DFT results

laitakarite (Bi4Se3)
functional: rev-vdW-DF2
E_form: -0.3 eV per atom

rhombohedral Al6Ge5 (R-3c, No. 167)
functional: r²SCAN
average volume per atom: 20 Å³/atom

Ti3PbN (Cmcm), (130) surface
functional: r²SCAN
workfunction: 3.9 eV

DyNbO4 (I41/amd)
functional: r²SCAN
remark: without LO-TO splitting
highest Γ-point phonon frequency: 912 cm⁻¹

In2V2O7 (I41md)
functional: r²SCAN+U
density: 6.16 g cm⁻³
energy above the lowest-energy combination of other phases: 68 meV per atom

monoclinic ordered MgGeAs1.5P0.5 (C2, No. 5), temperature: 600, bands: hse06, carriers: holes, doping: 19
functional: perturbation theory (r²SCAN)
high-frequency dielectric constant used as input to AMSET: 9.6

orthorhombic Cu8GeS6 (Pna21, No. 33)
functional: r²SCAN with the gap of HSE06, with independent particles
maximum principal index of refraction at λ = 1550 nm: 2.95

Si2SeS (P21/m), (103) surface
functional: r²SCAN+rVV10
E_surf: 0.5 J/m^2

LuRhO3 (Pnma)
functional: r²SCAN
electron density-of-states effective mass: 4.97 m_e
hole density-of-states effective mass: 6.32 m_e
minimum energy separation to the next conduction band for states near the CBM: 0.00 eV
electron effective mass in the lightest direction: 2.12 m_e
largest principal value of the conduction-band effective mass tensor: 22.88 m_e
energy separation between the CBM and the opposite-spin conduction band edge: 0.00 eV

hexagonal Ni6TmSi4 (P-6m2, No. 187)
functional: r²SCAN
remark: 4f moments left out
total magnetic moment per atom: 0.0 Bohr magnetons per atom

tetragonal ordered Cd0.5Zn0.5Se (P-4m2, No. 115)
functional: HSE
total magnetic moment per atom: 0.0 Bohr magnetons per atom

Nb2O2(Se2O5)(SeO3)2 (Pc), (011) surface
functional: r²SCAN
E_surf: 0.5 J/m^2

triclinic InAsSe (P-1, No. 2), temperature: 300
functional: r²SCAN+rVV10
c-axis phonon thermal conductivity κph at T = 300 K (Boltzmann transport equation, r²SCAN meta-GGA): 0.85 W m-1 K-1

monoclinic W4Ba7O19 (C2/m, No. 12)
functional: r²SCANh
total magnetic moment per atom: 0.0 Bohr magnetons per atom

cubic CoU (I213, No. 199), no spin
functional: r²SCAN
E_form: -0.1 eV per atom

Zr10In3Sb3 (P-62m)
functional: r²SCAN
G: 55 GPa
E-modulus: 141 GPa